Computed values

When a wolframite-type NbGaO$_{4}$(010) slab (16.7 Å thick layer) is calculated with EV93, the EA is 3.62 eV.
When a monoclinic MnCrY$_{2}$O$_{6}$(010) slab (P2$_{1}$/c) (5.6 Å thick layer) is calculated with r²SCAN+rVV10 (remark: not the ground state), the EA is 3.51 eV.
When an orthorhombic Mg$_{2}$GeO$_{4}$(010) slab (Pbam) (13.5 Å thick layer) is calculated with GGA-PBEsol, the EA is 3.25 eV.
When a tetragonal GaIn$_{2}$As$_{2}$Sb(100) slab (I$\bar{4}$m2) (6.4 Å thick layer) is calculated with HSE, the EA is 4.39 eV.
We ran HSE on the (11-20) surface of KTlCl2 (R3m) (4.3 Å film) and found that its EA is 1.44 eV.
When a monoclinic CdK$_{2}$SbH(100) slab (P2$_{1}$/m) (7.1 Å thick layer) is calculated with LAK, the EA is 1.09 eV.
We ran r²SCAN on a neutral Te vacancy in a sheet of AlGeTe3 (40-atom cell) (remark: doubtful) and found that its EA is 4.08 eV.
When a tetragonal Sn$_{2}$Pb$_{2}$SSe$_{3}$(110) slab (P4mm) (14.9 Å thick layer) is calculated with HSE, the EA is 3.54 eV.
We ran LDA on a 2D sheet of monoclinic HfTeSe$_{4}$ (P2/m) (layer count 3) and found that its EA is 4.94 eV.
When a tetragonal TiCdNa$_{2}$O$_{4}$(100) slab (I$\bar{4}$) (12.7 Å thick layer) is calculated with MS-PBEl, the EA is 3.18 eV.
We ran r²SCAN on a trigonal CaCsSbCl$_{6}$(11$\bar{2}$0) slab (P312) (10.5 Å thick layer) and found that its EA is 3.45 eV.
We ran HISS on a (010) film of SrWO4 (about 12 Å thick (on the ordered crystal's own axes), with Se for the outermost O) and found that its EA is 4.11 eV.